[r2SCAN+rVV10 with PBEsol's Born charges and ε∞] perovskite BaZrO3 with 1 Ge for Zr in 8 formula units, stress-free, space group Pm-3m, pseudocubic axes a ≤ b ≤ c, single domain at 0 K and fixed strain (remark: this method missed its lab check; its symmetry isn't settled): orientationally averaged static dielectric constant = 47.9, a-axis static dielectric constant = 47.9, static dielectric tensor component ε_bb = 47.9, c-axis static κ = 47.9